DFT results

Formula & Space group & System & measured & Theory & Result \\
\hline
K2RuMoO6 & P4/mmm & - & - & PET-OMat-S (machine-learned potential) & shear modulus (Hill average) 100.2 GPa; Young's modulus (Hill average) 248.2 GPa; elastic constant C11 313.9 GPa; elastic constant C12 97.72 GPa; elastic constant C13 69.15 GPa; elastic constant C33 326.6 GPa \\
Ti2VCN2 & #164 & - & - & PET-OMat-S (machine-learned potential) & shear modulus (Hill average) 178.9 GPa; Young's modulus (Hill average) 439.9 GPa; elastic constant C11 504.3 GPa; elastic constant C12 149.3 GPa; elastic constant C13 162.6 GPa; elastic constant C33 483.9 GPa \\
titanium dioxide & #227 & - & TiO2 (phase not stated): shear modulus = 113 GPa (polycrystal, 298 K); TiO2 (tetragonal): Young's modulus = 287 GPa (polycrystal, 293 K) & RPBE & shear modulus (Hill average) 16.83 GPa; Young's modulus (Hill average) 47.45 GPa \\
ordered NbAs0.25P0.75 & #9 & Cc site ordering, fraction of unlike pairs = 50% & - & PET-MAD-S 1.6 (machine-learned potential) & shear modulus (Hill average) 96.14 GPa; Young's modulus (Hill average) 241.9 GPa; highest zone-centre vibration of the computed cell 377.9 cm⁻¹; energy relative to the C2 order -0.690 meV/atom \\
Ga3PAsSb & #156 & - & - & PET-OMat-S (machine-learned potential) & shear modulus (Hill average) 34.11 GPa; Young's modulus (Hill average) 84.77 GPa; elastic constant C11 103.2 GPa; elastic constant C12 30.49 GPa; elastic constant C13 28.33 GPa; elastic constant C33 113.7 GPa \\
ZnPbO2 & #99 & - & - & rev-vdW-DF2 & shear modulus (Hill average) 14.84 GPa; Young's modulus (Hill average) 39.84 GPa; elastic constant C11 117.0 GPa; elastic constant C12 114.4 GPa; elastic constant C13 20.36 GPa \\
Ba2AgAuBi2 & #187 & - & - & PET-OMat-S (machine-learned potential) & shear modulus (Hill average) 19.38 GPa; Young's modulus (Hill average) 48.78 GPa; elastic constant C11 78.68 GPa; elastic constant C12 28.78 GPa; elastic constant C13 18.94 GPa; elastic constant C33 37.26 GPa \\
PtZnAl4 & #97 & - & - & PET-OMAD-S (machine-learned potential) & shear modulus (Hill average) 31.93 GPa; Young's modulus (Hill average) 87.35 GPa; elastic constant C11 156.9 GPa; elastic constant C12 82.96 GPa; elastic constant C13 81.94 GPa; elastic constant C33 185.4 GPa \\
lead sulfide & #225 & fixed PbSe cell & unstrained PbS (cubic, Fm-3m): C12 = 29.8 GPa; unstrained PbS (galena, Fm-3m): shear modulus = 31.9 GPa (298 K, isotropic average), C11 = 124 GPa (298 K), C44 = 25 GPa (single crystal, 298 K); unstrained PbS (rock salt, Fm-3m): Young's modulus = 70.2 GPa (ultrasonic sound velocity), Poisson's ratio = 0.28 (ultrasonic sound velocity) & PET-OMAD-S (machine-learned potential) & shear modulus (Hill average) 21.62 GPa; Young's modulus (Hill average) 54.35 GPa; elastic constant C11 87.28 GPa; elastic constant C12 12.19 GPa; elastic constant C44 14.69 GPa; Poisson's ratio (Hill average) 0.257 \\
BiSbSe3 & #160 & - & - & PBE+D3(BJ) & shear modulus (Hill average) 25.58 GPa; Young's modulus (Hill average) 63.48 GPa; elastic constant C11 90.01 GPa; elastic constant C12 24.89 GPa; elastic constant C13 25.94 GPa; elastic constant C33 48.64 GPa \\
ZrSSe & P-3m1 & - & - & rev-vdW-DF2 & shear modulus (Hill average) 24.43 GPa; Young's modulus (Hill average) 59.46 GPa; elastic constant C11 117.3 GPa; elastic constant C12 22.61 GPa; elastic constant C13 9.41 GPa; elastic constant C33 41.03 GPa \\
Sn2HfSiO8 & #35 & - & - & MACE-MPA-0 (machine-learned potential) & shear modulus (Hill average) 107.7 GPa; Young's modulus (Hill average) 274.5 GPa \\
Ge5Sn7 & #156 & - & - & MACE-MPA-0 (machine-learned potential) & shear modulus (Hill average) 14.93 GPa; Young's modulus (Hill average) 40.27 GPa; elastic constant C11 65.04 GPa; elastic constant C12 34.53 GPa; elastic constant C13 29.62 GPa; elastic constant C33 82.24 GPa \\
AgBiO2 & R-3m & - & - & PET-MAD-S 1.6 (machine-learned potential) & shear modulus (Hill average) 17.17 GPa; Young's modulus (Hill average) 48.54 GPa; elastic constant C11 117.5 GPa; elastic constant C12 61.05 GPa; elastic constant C13 78.96 GPa; elastic constant C33 210.5 GPa \\
ZnGeO3 & C2/m & - & - & MACE-MPA-0 (machine-learned potential) & shear modulus (Hill average) 46.56 GPa; Young's modulus (Hill average) 125.4 GPa; Poisson's ratio (Hill average) 0.347; longitudinal speed of sound in a polycrystal 5.959 km/s; transverse speed of sound in a polycrystal 2.887 km/s; elastic Debye temperature 433.6 K \\
Sr2TiNbO6 & P4/mmm & - & - & SevenNet-0 (machine-learned potential) & shear modulus (Hill average) 79.07 GPa; Young's modulus (Hill average) 204.6 GPa; Poisson's ratio (Hill average) 0.293; longitudinal speed of sound in a polycrystal 7.175 km/s; transverse speed of sound in a polycrystal 3.879 km/s; elastic Debye temperature 547.9 K \\
CSi3 & #63 & - & - & PET-OMat-S (machine-learned potential) & shear modulus (Hill average) 78.54 GPa; Young's modulus (Hill average) 194.6 GPa; Poisson's ratio (Hill average) 0.239; Vickers hardness (empirical estimate) 11.86 GPa; longitudinal speed of sound in a polycrystal 9.279 km/s; transverse speed of sound in a polycrystal 5.436 km/s \\
TaSiC2 & #160 & - & - & PET-OMat-S (machine-learned potential) & shear modulus (Hill average) 87.88 GPa; Young's modulus (Hill average) 228.9 GPa; elastic constant C11 355.0 GPa; elastic constant C12 113.0 GPa; elastic constant C13 100.8 GPa; elastic constant C33 400.9 GPa \\
Ti4AlN5 & #166 & - & - & SevenNet-l3i5 (machine-learned potential) & shear modulus (Hill average) 142.6 GPa; Young's modulus (Hill average) 366.4 GPa; elastic constant C11 471.5 GPa; elastic constant C12 191.5 GPa; elastic constant C13 184.8 GPa; elastic constant C33 495.0 GPa \\
VSn3S8 & R-3m & - & - & PET-OMat-S (machine-learned potential) & shear modulus (Hill average) 23.39 GPa; Young's modulus (Hill average) 58.05 GPa; elastic constant C11 66.10 GPa; elastic constant C12 21.03 GPa; elastic constant C13 19.49 GPa; elastic constant C33 85.58 GPa \\
HfVO4 & #166 & - & - & SevenNet-0 (machine-learned potential) & shear modulus (Hill average) 82.38 GPa; Young's modulus (Hill average) 223.2 GPa; elastic constant C11 361.9 GPa; elastic constant C12 198.3 GPa; elastic constant C13 207.5 GPa; elastic constant C33 350.3 GPa \\
ordered Hg0.5Cd0.5S & #186 & - & - & Stillinger-Weber (force field) & shear modulus (Hill average) 32.36 GPa; Young's modulus (Hill average) 83.21 GPa; elastic constant C11 110.0 GPa; elastic constant C12 43.76 GPa; elastic constant C13 39.90 GPa; elastic constant C33 115.4 GPa \\
TiMo7 & #10 & - & - & EAM (force field) & shear modulus (Hill average) 111.5 GPa; Young's modulus (Hill average) 288.9 GPa; Poisson's ratio (Hill average) 0.295; longitudinal speed of sound in a polycrystal 6.378 km/s; transverse speed of sound in a polycrystal 3.437 km/s; elastic Debye temperature 455.0 K \\
Al5P2As2Sb & #119 & - & - & MACE-MPA-0 (machine-learned potential) & shear modulus (Hill average) 36.53 GPa; Young's modulus (Hill average) 95.21 GPa; elastic constant C11 135.8 GPa; elastic constant C12 42.11 GPa; elastic constant C13 64.82 GPa; elastic constant C33 110.9 GPa \\